Simulation summary

InZnCaBa (F-43m, cubic), neutral antisite barium on the calcium sublattice, calculated in a cell of 32 atoms; GGA-PBEsol; density of states within about 0.4 eV of the Fermi level 0.704 states/eV per atom
Fr3KBr4 (Cmmm); HSE; formation energy -1.88 eV/atom
Cu4LuYO8 (I-4, tetragonal); GGA-PBEsol; volume 10.6 Å³/atom
SrBaSi (F-43m, cubic), neutral vacancy on the silicon sublattice, 24-atom supercell, referenced to the pure elements; MACE-MPA-0 (machine-learned potential); formation energy 1.31 eV
CsH2I(100) surface (Pmmn, orthorhombic), d_slab = 10.8 Å; HSE; ionization potential 5.94 eV
MnLi2Br4 (Cmmm, orthorhombic), platinum on the lithium site, sublattice concentration 1/8; LDA; net spin moment of the cell 21 μB; largest spin moment on one atom 4.603 μB
CoMoNb2 (P4/mmm, tetragonal); SevenNet-l3i5 (machine-learned potential); shear modulus (Hill average) 23.96 GPa; Young's modulus (Hill average) 69.18 GPa; elastic constant C11 230.6 GPa; elastic constant C12 201.7 GPa; elastic constant C13 186.5 GPa; elastic constant C33 233.2 GPa
Ba2Se3 (Cmc21), neutral Ba vacancy, 30-atom cell; HSE; mean outward shift of the defect site's first shell of neighbours 0.181 Å; largest shift of a host atom 0.953 Å